Crystal & Space group & Case & Theory & Remark & Result \\
\hline
Ga3AlP2As2 & No. 42 & - & HSE & - & atomic volume 21.6 Å3/atom \\
FeIr2Zn & No. 123 & +2% (001) biaxial strain & MVS & - & net magnetization 0.03 μB/atom \\
PbCu2O3 & No. 65 & at the lattice parameters of CaCu2O3 & HISS & - & computed band gap 0.00 eV \\
Sr2ZrNi3Sb4 & No. 115 & - & r²SCAN & - & formation enthalpy -0.62 eV/atom \\
NaHSe & Ama2 & - & optB88-vdW & doubtful & hole eff. mass (directional harmonic avg.) 0.991 m_e \\
Mg3Y3PtCuAl & P-6 & - & MACE-MPA-0 (machine-learned potential) & - & K0 61 GPa \\
AlBAs2 & R3m & - & PET-MAD-S 1.6 (machine-learned potential) & - & GH 60.98 GPa; polycrystalline Young's modulus (Hill) 149.8 GPa; elastic tensor component C11 164.7 GPa; elastic tensor component C12 34.08 GPa; elastic tensor component C13 54.11 GPa; elastic tensor component C33 229.8 GPa \\
LaCuAl4Ge2 & No. 166 & - & AM05 & doubtful: it includes the strain energy of another functional's geometry & formation enthalpy -0.35 eV/atom \\
FeN3O3Br & P63mc & - & r²SCAN+D3(BJ) & doubtful & electron band mass 6.61 m_e \\
ZrNH & No. 93 & - & HSE & doubtful: it includes the strain energy of another functional's geometry & energy relative to the ordered F-43m structure 249.7 meV atom⁻¹ \\
BaZn2P2 & No. 164 & - & HSE & - & computed band gap 1.23 eV \\
CO2 & P42/mnm & at 3 GPa & rVV10 & doubtful: two programs disagree under rVV10 & hole eff. mass (directional harmonic avg.) 2.247 m_e \\